Calculated properties

Within HSE06-D3(BJ)//r²SCAN+rVV10, the reaction Hf(OCH3)3* + CH3OH(g) → Hf(OCH3)4* + H* (on O) at a top Hf atom (originally bonded to 6 O) on m-HfO2(-111), clean surface (1.31 nm² cell) (remark: not checked against measurements; a state may be metastable) is found to have a reaction energy of ligand uptake of -0.84 eV.

Within r²SCAN+rVV10, the reaction Hf(SCH3)3* + CH3SH(g) → Hf(SCH3)4* + H* (on O) at a top Hf atom (originally bonded to 6 O) on m-HfO2(-111), clean surface (1.31 nm² cell) (remark: not checked against measurements; a state may be metastable; the last uptake includes an O atom's return to its site) is found to have a reaction energy of ligand uptake of -0.76 eV.

The reaction Ga(CH3COO)* + F* + CH3COOH(g) → Ga(CH3COO)2* + HF(g) at a top Ga atom (originally bonded to 3 F and 2 O) on fluorinated (010)-oriented beta-phase Ga2O3, fluorine areal density 11.6×10¹⁴ cm⁻² (1.37 nm² cell) was studied in ωB97M-V//r²SCAN+rVV10 (remark: not checked against measurements; a state may be metastable; the surface is metastable, as it has a lower form), where its reaction energy of ligand uptake equals -0.70 eV.

The reaction Mg* + en(g) → Mg(en)* (en = ethylenediamine) at a top Mg atom (originally bonded to 5 Cl) on (10-14) MgCl2 surface (1.56 nm² cell) was studied in RPBE//r²SCAN+rVV10 (remark: not checked against measurements), where its reaction energy of ligand uptake equals -0.99 eV.

Within r²SCAN+rVV10, the reaction Al* + F* + Hhfac(g) → Al(hfac)* + HF(g) at a top Al atom (originally bonded to 3 F and 3 O) on surface-fluorinated α-Al2O3(0001), 10.2 F nm⁻² (in a rebuilt form of the surface, 1.37 nm² cell) (remark: not checked against measurements; the starting site has a lower form; the surface has many rebuilt forms, and lower ones may exist) is found to have a reaction energy of ligand uptake of -1.14 eV.

The reaction In* + F* + CH3OH(g) → In(OCH3)* + HF(g) at a top In atom (originally bonded to 3 O and 3 F) on fluorinated bixbyite In2O3(111), with 3.4 F per nm² (1.78 nm² cell) was studied in r²SCAN+rVV10 (remark: not checked against measurements), where its reaction energy of ligand uptake equals 0.05 eV.

Within ωB97M-V//r²SCAN+rVV10, the reaction Hf(CH3)3* + F* + Al(CH3)3(g) → Hf(CH3)4* + AlF(CH3)2(g) at a top Hf atom (originally bonded to 6 F) on amorphous-state HfOF2 (1.39 nm² cell) (remark: not checked against measurements; one site of one small amorphous model) is found to have a reaction energy of ligand uptake of 0.40 eV.

Within RPBE//r²SCAN+rVV10, the reaction Hf* + THF(g) → Hf(THF)* at a top Hf atom (originally bonded to 6 F) on (100) HfF4 surface (1.52 nm² cell) (remark: not checked against measurements) is found to have a reaction energy of ligand uptake of -0.34 eV.

Within r²SCAN+rVV10, the reaction In* + TMEDA(g) → In(TMEDA)* (TMEDA = tetramethylethylenediamine) at a top In atom (originally bonded to 6 F) on (01-12) InF3 surface (1.17 nm² cell) (remark: not checked against measurements) is found to have a reaction energy of ligand uptake of -2.26 eV.

The reaction Al(Me2amd)* + F* + H(Me2amd)(g) → Al(Me2amd)2* + HF(g) (Me2amd = N,N'-dimethylacetamidinate) at a top Al atom (originally bonded to 5 F) on α-AlF3 (11-20) (1.39 nm² cell) was studied in RPBE//r²SCAN+rVV10 (remark: not checked against measurements), where its reaction energy of ligand uptake equals 1.11 eV.

Within HSE06-D3(BJ)//r²SCAN+rVV10, the reaction Zn(CH3)* + F* + CH4(g) → Zn(CH3)2* + HF(g) at a top Zn atom (originally bonded to 4 F and 1 O) on fluorinated hexagonal wurtzite (P6_3mc) ZnO(10-10) with 11.9 F/nm² (1.34 nm² cell) (remark: not checked against measurements; a state may be metastable; the surface is metastable, as it has a lower form) is found to have a reaction energy of ligand uptake of 1.66 eV.

Within ωB97M-V//r²SCAN+rVV10, the reaction La* + F* + Sn(acac)2(g) → La(acac)* + SnF(acac)(g) at a top La atom (originally bonded to 9 F) on LaF3(0001) (1.33 nm² cell) (remark: not checked against measurements) is found to have a reaction energy of ligand uptake of -0.28 eV.

Within rev-vdW-DF2//r²SCAN+rVV10, the reaction Mg* + Hacac(g) → Mg(acac)* + H* (on O) at a top Mg atom (originally bonded to 5 O) on pristine MgO(100) surface (1.41 nm² cell) (remark: not checked against measurements) is found to have a reaction energy of ligand uptake of -1.14 eV.

Within rev-vdW-DF2//r²SCAN+rVV10, the reaction Sc(CH3)2* + F* + Al(CH3)3(g) → Sc(CH3)3* + AlF(CH3)2(g) at a top Sc atom (originally bonded to 5 F) on five-coordinate site of ScF3(100) (1.62 nm² cell) (remark: not checked against measurements) is found to have a reaction energy of ligand uptake of 0.67 eV.

The reaction Zr* + PMe3(g) → Zr(PMe3)* at the added Zr atom (originally bonded to 6 F) on β-phase ZrF4(100) with a single added ZrF4 unit (1.54 nm² cell) was studied in HSE06-D3(BJ)//r²SCAN+rVV10 (remark: not checked against measurements; a state may be metastable), where its reaction energy of ligand uptake equals -1.53 eV.

The reaction Al(C2H5)* + F* + C2H6(g) → Al(C2H5)2* + HF(g) at a top Al atom (originally bonded to 4 F and 2 O) on amorphous-state AlOF (in a rebuilt form of the surface, 1.39 nm² cell) was studied in RPBE//r²SCAN+rVV10 (remark: not checked against measurements; a state may be metastable; one site of one small amorphous model), where its reaction energy of ligand uptake equals 3.26 eV.

Within r²SCAN+rVV10, the reaction ZrH* + F* + SiH4(g) → ZrH2* + SiH3F(g) at a top Zr atom (originally bonded to 6 F) on β-ZrF4(100) (1.54 nm² cell) (remark: not checked against measurements) is found to have a reaction energy of ligand uptake of 1.03 eV.

Within rev-vdW-DF2//r²SCAN+rVV10, the reaction Sn(NMe2)* + F* + Ga(NMe2)3(g) → Sn(NMe2)2* + GaF(NMe2)2(g) at a top Sn atom (originally bonded to 6 F) on SnF4(001) (1.65 nm² cell) (remark: not checked against measurements; a state may be metastable) is found to have a reaction energy of ligand uptake of -0.38 eV.

Within r²SCAN+rVV10, the reaction Ni(acac)* + F* + Hacac(g) → Ni(acac)2* + HF(g) at a top Ni atom (originally bonded to 5 F) on (110) NiF2 surface (1.20 nm² cell) (remark: not checked against measurements; crowded by its periodic images) is found to have a reaction energy of ligand uptake of 0.32 eV.